DFT results

Calculations on monoclinic CH4 (C2/c) (at 2 GPa) with HSE06+D3 yield a frequency of the lowest Γ-point optical mode (negative values denote imaginary frequencies) of 97.03 cm^-1.

Calculations on rhombohedral ordered Cd0.8Hg0.2S (R3m) with r2SCAN (remark: without LO-TO splitting) yield a highest phonon wavenumber at q = 0 (without LO–TO splitting) of 294 cm^-1.

With PBEsol, we obtain for rhombohedral ordered Sc0.5Al0.5N (R3m) (at 4 GPa) (remark: doubtful) a hole effective mass (harmonic mean over directions) of 2.248 m_0.

Calculations on orthorhombic BiPtTe (Pmn21) (+2.4% uniaxial strain along [001], other dimensions held) with r2SCAN yield a calculated electronic band gap of 0.0 eV. Measurements on unstrained BiPtTe (pyrite type) find a band gap of 0 eV (a metal, no gap).